At the BLYP level, an aluminum-for-germanium substitution in GeSi5 [P-3m1] (1/8 substitution) (remark: doubtful: it includes the strain energy of another functional's geometry) shows a substitution energy of 0.20 eV.